Calculated properties

Compound  Space group  System  Functional  Result
InGa3N2As2  R3m  -  SevenNet-0 (machine-learned potential)  lowest zone-centre optic mode frequency (negative when imaginary) 23.00 1/cm
orthorhombic PbGe3S4  Pmmm  -  HSE06 hybrid DFT  electronic density of states near the Fermi level (within about 0.2 eV) 0.008 states/eV per atom
Mg2Sc6O  Fm-3m  -3% biaxial strain in the (110) plane  HSE06 hybrid DFT  volume per atom 20.0 Å^3/atom
monoclinic RhGeS  P21/c  -  PET-MAD-S 1.6 (machine-learned potential)  volume per atom 16.6 Å^3/atom